DFT results

(010)-oriented monoclinic ordered GeS<sub>0.2</sub>Te<sub>0.8</sub> surface (Cm), 8.1 Å slab
functional: GGA-PBEsol
remark: doubtful: it includes the strain energy of another functional's geometry
surface energy γ: 0.34 J/m^2

(11-20)-oriented 3R-silver indium oxide surface, 6.6 Å slab
functional: GGA-PBEsol
surface energy γ: 0.92 J/m^2

HfZrSi2 (P21/m), (010) surface, 7.6 Å film
functional: SevenNet-0 (machine-learned potential)
surface energy γ: 1.96 J/m^2

AgSnTeSe (R3m), (11-20) surface, 4.2 Å film
functional: GGA-PBE
surface energy γ: 0.22 J/m^2

(010)-oriented orthorhombic ordered Ta<sub>0.5</sub>Nb<sub>0.5</sub>Bi surface (Imm2), 5.8 Å slab
functional: WC
remark: doubtful: it includes the strain energy of another functional's geometry
surface energy γ: 1.04 J/m^2

(11-20)-oriented rhombohedral ordered Cd<sub>0.5</sub>Zn<sub>0.5</sub>Te surface (R3m), 4.4 Å slab
functional: MACE-MPA-0 (machine-learned potential)
surface energy γ: 0.14 J/m^2

(001)-oriented monoclinic Co<sub>2</sub>GeS<sub>2</sub>Se surface (P2<sub>1</sub>), 11.1 Å slab
functional: MACE-MPA-0 (machine-learned potential)
surface energy γ: 0.70 J/m^2

(110)-oriented zinc silicate phase II surface, 7.5 Å slab
functional: SevenNet-0 (machine-learned potential)
surface energy γ: 0.84 J/m^2

(001)-oriented cubic tantalum metal surface (Im-3m), 6.6 Å slab
functional: GGA-PBE
remark: doubtful: it includes the strain energy of another functional's geometry
surface energy γ: 2.80 J/m^2
experimental value: Ta (Im-3m): mean surface energy 2.5 J/m² (solid-vapor, at the melting point)

(001)-oriented cubic dititanium carbide surface, 4.3 Å slab
functional: GGA-PBE
surface energy γ: 1.86 J/m^2

(100)-oriented tetragonal Tl<sub>2</sub>CdSnTe<sub>4</sub> surface (I-42m), 8.7 Å slab
functional: GGA-PBE
surface energy γ: 0.11 J/m^2

(11-20)-oriented rhombohedral ordered InP<sub>0.5</sub>As<sub>0.5</sub> surface (R3m), 8.5 Å slab
functional: r2SCAN meta-GGA
remark: doubtful: it includes the strain energy of another functional's geometry
surface energy γ: 0.62 J/m^2

(11-20)-oriented rhombohedral ordered Ga<sub>0.25</sub>Al<sub>0.75</sub>Sb surface (R3m), 6.6 Å slab
functional: GGA-PBE
surface energy γ: 0.54 J/m^2

(100)-oriented D022 niobium trialuminide surface (I4/mmm), 7.6 Å slab
functional: PET-OMAD-S (machine-learned potential)
surface energy γ: 2.03 J/m^2

(010)-oriented monoclinic CuIn<sub>2</sub> surface (C2/m), 8.6 Å slab
functional: GGA-PBEsol
surface energy γ: 0.63 J/m^2

(110)-oriented tetragonal molybdenum monoboride surface (I4<sub>1</sub>/amd), 6.5 Å slab
functional: r2SCAN meta-GGA
remark: doubtful: it includes the strain energy of another functional's geometry
surface energy γ: 2.70 J/m^2

(001)-oriented cubic MoAl<sub>12</sub> surface (Im-3), 11.3 Å slab
functional: DFT-LDA
remark: doubtful: it includes the strain energy of another functional's geometry
surface energy γ: 1.44 J/m^2

(100)-oriented tetragonal AlWMo surface (I4mm), 8.1 Å slab
functional: r2SCAN meta-GGA
surface energy γ: 3.03 J/m^2

(110)-oriented delta-titanium dihydride surface (Fm-3m), 10.8 Å slab
functional: PET-OMAD-S (machine-learned potential)
surface energy γ: 1.76 J/m^2

(11-20)-oriented trigonal InGa<sub>2</sub>As<sub>2</sub>Sb surface (P3m1), 6.4 Å slab
functional: GGA-PBE
surface energy γ: 0.39 J/m^2

TaNbCN (Cm), (010) surface, 6.0 Å film
functional: MACE-MPA-0 (machine-learned potential)
surface energy γ: 2.24 J/m^2

(010)-oriented monoclinic Al<sub>5</sub>GaSb<sub>6</sub> surface (Cm), 6.6 Å slab
functional: GGA-PBE
surface energy γ: 0.58 J/m^2

(010)-oriented orthorhombic auric oxide surface (Fdd2), 6.4 Å slab
functional: GGA-PBE
remark: doubtful: it includes the strain energy of another functional's geometry
surface energy γ: 1.32 J/m^2

β-MoB2 (R-3m), (11-20) surface, 6.0 Å film
functional: GGA-PBEsol
surface energy γ: 3.33 J/m^2